Task: estimate the r2SCAN meta-GGA result for Ta diffusion along the coincidence interface of Mo(001) with TiN(001) (8:9 surface unit cells, twist angle 45°, in-plane strain in TiN of -0.7% and -0.7%) (remark: this method missed its lab check; an idealized interface; may depend on the cell's width).
Answer: barrier to tantalum migration by an interstitial or interstitialcy mechanism along [010] 1.78 eV and barrier to tantalum migration by an interstitial or interstitialcy mechanism along [-100] 1.78 eV